DFT results

Within SevenNet-l3i5 (machine-learned potential), TiNb2N3 (C2/m) is found to have a Hill-averaged shear modulus GH of 91.31 GPa and a Hill-averaged Young's modulus of 245.9 GPa. Within PET-OMat-S (machine-learned potential), Pd₃Co₅ (C2/m) is found to have a Hill-averaged shear modulus GH of 78.75 GPa, a Hill-averaged Young's modulus of 204.2 GPa, a polycrystalline Poisson's ratio ν (Hill average) of 0.297, a vL (polycrystal) of 5.218 km/s, a speed of sound (shear waves, polycrystal) of 2.806 km/s and an elastic Debye temperature θD of 399.3 K. Within PBE+D3(BJ), InSbSeTe₂ (R3m) is found to have a Hill-averaged shear modulus GH of 15.98 GPa, a Hill-averaged Young's modulus of 42.31 GPa, an elastic modulus C11 of 76.02 GPa, an elastic modulus C12 of 31.47 GPa, an elastic modulus C13 of 28.94 GPa and an elastic modulus C33 of 44.46 GPa. Within MACE-MPA-0 (machine-learned potential), Cd₄MgO₅ (I-4) is found to have a Hill-averaged shear modulus GH of 22.89 GPa, a Hill-averaged Young's modulus of 63.63 GPa, an elastic modulus C11 of 119.6 GPa, an elastic modulus C12 of 79.38 GPa, an elastic modulus C13 of 89.29 GPa and an elastic modulus C33 of 112.4 GPa. SiGe₉ (Imm2) was studied in PET-OMat-S (machine-learned potential), where its Hill-averaged shear modulus GH equals 44.49 GPa, its Hill-averaged Young's modulus equals 106.3 GPa, its polycrystalline Poisson's ratio ν (Hill average) equals 0.195, its empirical Vickers hardness estimate equals 6.717 GPa, its vL (polycrystal) equals 4.938 km/s and its speed of sound (shear waves, polycrystal) equals 3.041 km/s. Within MACE-MPA-0 (machine-learned potential), NiCuAg₄Sb₂ (Pmm2) is found to have a Hill-averaged shear modulus GH of 15.10 GPa, a Hill-averaged Young's modulus of 42.77 GPa, a polycrystalline Poisson's ratio ν (Hill average) of 0.416, a vL (polycrystal) of 3.379 km/s, a speed of sound (shear waves, polycrystal) of 1.282 km/s and an elastic Debye temperature θD of 165.2 K. Within MACE-MPA-0 (machine-learned potential), CSi₃ (P3m1) is found to have a Hill-averaged shear modulus GH of 40.08 GPa, a Hill-averaged Young's modulus of 103.5 GPa, an elastic modulus C11 of 100.8 GPa, an elastic modulus C12 of 40.36 GPa, an elastic modulus C13 of 82.97 GPa and an elastic modulus C33 of 247.1 GPa. TiSTe (P6₃mc) was studied in PBE+D3(BJ), where its Hill-averaged shear modulus GH equals 13.69 GPa, its Hill-averaged Young's modulus equals 36.63 GPa, its elastic modulus C11 equals 79.64 GPa, its elastic modulus C12 equals 43.13 GPa, its elastic modulus C13 equals 16.19 GPa and its elastic modulus C33 equals 49.12 GPa.